At the GGA-PBEsol level, Ge at the Σ11 (113) symmetric tilt grain boundary about [11̄0] in bcc Mo (1 solute atom per 0.99 nm²) (remark: only its sign in r2SCAN was checked against measurements) shows a Rice-Wang change in the work of separation per solute atom (negative if embrittling) (solute at its most stable site on either fracture surface) of -1.06 eV.

According to r²SCAN+rVV10, a single Na atom adsorbed on monolayer hexagonal BN (remark: this method missed its lab check on metal adatoms) has an adsorption energy from the free atom (negative if bound) of -0.135 eV.